First-principles data

* β-silicon carbide, vacant silicon site, energetically preferred configuration in each charge state: HSE06 (remark: the spin is unsure; not checked against measurements) (0/-1) charge transition level above the VBM at -1.5% hydrostatic volume change 1.355 eV, (0/-1) charge transition level above the VBM at +1.5% hydrostatic volume change 1.406 eV, defect level (0/-1) above Ev with -2% biaxial strain in the (001) plane, in the energetically preferred orientation 1.292 eV, defect level (0/-1) above Ev with +2% biaxial strain in the (001) plane, in the energetically preferred orientation 1.317 eV, Fermi level above EV at which the stable charge state changes between 0 and -1, for the lowest-energy defect orientation at -1% strain under uniaxial stress along [110] 1.308 eV, Fermi level above EV at which the stable charge state changes between 0 and -1, for the lowest-energy defect orientation at +1% strain under uniaxial stress along [110] 1.365 eV